Simulation summary

[AMSET (r2SCAN's bands fitted to HSE06's, with spin-orbit coupling)] GaGeSbO6 in P4_2nm, #102, temperature: 300, bands: hse06, carriers: electrons, doping: 19: AMSET electron drift mobility at room temperature = 312 cm²/Vs, μ_e (AMSET, 300 K, second-best axis) = 292 cm²/Vs, Fröhlich scattering fraction for electrons in the impurity-free crystal at room temperature = 92 %, polar optical phonon scattering rate of electrons in the pure crystal at room temperature = 19.4 per ps, AMSET-calculated mobility at room temperature for an electron concentration of 10¹⁹ cm⁻³ = 180 cm²/Vs, electrical conductivity at an electron concentration of 10¹⁹ cm⁻³ and 300 K (AMSET) = 289 S/cm
[r2SCAN] Co3RuSi4 in R3, #146: total magnetic moment per atom = 0.00 μB/atom
[r2SCAN, from the Fermi surface] MnCu3 in P4/mmm: average unscreened plasma frequency = 5.14 eV
[Boltzmann equation in PET-MAD, on a structure that the potential relaxed and DFT didn't] LiAgIn2Se4 in R-3m, temperature: 300: mode-averaged relative phonon linewidth ⟨Γ/ω⟩ (MLFF + BTE, 300 K) = 12.38 %
[r2SCANh] Pb4La4Ti7O24 in P3, #143: formation energy from the elements = -3.08 eV atom⁻¹
[HSEsol] Tl2Hg4AlBr3Cl6 in P-1, #2 (remark: without LO-TO splitting): highest-frequency Γ mode without LO–TO splitting = 525 1/cm
[r2SCAN] Li16Cu32GaGe3Si12 in Fmmm, #69: shear modulus = 60 GPa, E = 153 GPa
[r2SCAN] Bi3S4Cl in R3m: mass per unit volume = 5.81 g/cc, decomposition energy (negative if stable) = 31 meV atom⁻¹, E_coh per atom = 3.00 eV atom⁻¹
[r2SCAN, for one domain at 0 K] LiCaCuSiS4 in P3_1, #144: unsigned longitudinal piezoelectric modulus d in the c direction = 7.2 pC/N
[r2SCAN] Fe8Co3Ni(1 0 0) surface in P4/mmm, #123: surface energy σ = 2.56 J m⁻²
[r2SCAN+rVV10] Ru3In2Sb5 in I-43m, (211) surface: surface energy σ = 1.21 J m⁻²
[r2SCAN+rVV10] NbO2 in I41/amd: mass per unit volume = 5.90 g/cc, E_coh per atom = 6.90 eV atom⁻¹, density of states at the Fermi level = 0.233 per eV per atom [expt.: NbO2 (tetragonal, I41/a): density 5.9 g/cm³ (theoretical density), cohesive energy 6.9272 eV per atom (0 K)]